Computed values

- GdCo2Ni4Si4 (gadolinium cobalt nickel silicide) (Amm2, #38): r2SCAN meta-GGA bulk modulus 190 GPa
- BeP2O6 (P2_1/c, #14), start: r²SCAN: G0W0@r²SCAN least direct gap by G0W0 from r2SCAN 10.16 eV, excess of the least direct gap over the band gap by G0W0 from r2SCAN 0.02 eV
- Ni-Pt-Be compound NiPt5Be (P4/mmm, #123): r2SCAN meta-GGA volume 14.1 Å³ per atom
- CuAlPN3 (P2_1, #4): r²SCANh net magnetic moment 0.00 μB per atom